{"formula": "PtCu3Al4", "sg": "Im-3m", "xc": "DFT-LDA", "formation enthalpy [eV per atom]": -0.41}
{"formula": "Rb2PdO2", "sg": "Immm", "xc": "DFT-LDA", "remark": "doubtful: it includes the strain energy of another functional's geometry", "formation enthalpy [eV per atom]": -1.24}
{"formula": "Na2CN2", "sg": "C2/m", "xc": "DFT-LDA", "remark": "doubtful: it includes the strain energy of another functional's geometry", "formation enthalpy [eV per atom]": -0.59}
{"formula": "Na2LaSbSe4", "sg": "P2/m", "xc": "GGA-PBEsol", "formation enthalpy [eV per atom]": -1.17}
{"formula": "Au6In2Bi", "sg": "C2/m", "xc": "HSE06 hybrid DFT", "formation enthalpy [eV per atom]": -0.06}
{"formula": "Co2NiCu4", "sg": "P1", "xc": "r2SCAN meta-GGA", "formation enthalpy [eV per atom]": 0.11}
{"formula": "MgZr3Ir2NiIn2", "sg": "Amm2", "xc": "r2SCAN meta-GGA", "formation enthalpy [eV per atom]": -0.65}
{"formula": "CmS2", "sg": "P21/m", "xc": "r2SCAN meta-GGA", "formation enthalpy [eV per atom]": -1.89}
{"formula": "Na5Co2S4Br", "sg": "I4mm", "xc": "PET-OMat-S (machine-learned potential)", "formation enthalpy [eV per atom]": -0.88}
{"formula": "La6LuSe8", "sg": "Fm-3m", "xc": "PET-OMat-S (machine-learned potential)", "formation enthalpy [eV per atom]": -1.98}
{"formula": "PdCu4Ni2", "sg": "P-1", "xc": "PET-OMat-S (machine-learned potential)", "formation enthalpy [eV per atom]": -0.01}
{"formula": "Sn4SSe2Te", "sg": "P4mm", "xc": "PET-MAD-S 1.6 (machine-learned potential)", "formation enthalpy [eV per atom]": -0.36}
{"formula": "RaMgBiH", "sg": "P3m1", "xc": "PET-MAD-S 1.6 (machine-learned potential)", "formation enthalpy [eV per atom]": -0.71}
{"formula": "MoAl5", "sg": "R-3c", "xc": "HSE06 hybrid DFT", "formation enthalpy [eV per atom]": -0.27}
{"formula": "CaPd2SiP", "sg": "I4mm", "xc": "MS0", "remark": "doubtful: it includes the strain energy of another functional's geometry", "formation enthalpy [eV per atom]": -0.81}
{"formula": "Pt2Co2GeSi3", "sg": "Pm", "xc": "GGA-PBEsol", "formation enthalpy [eV per atom]": -0.64}